When K4Sn4As2SbP (space group #8) is calculated with r2SCAN, the average distance between Sn and its 3 nearest neighbours is 2.755 Å.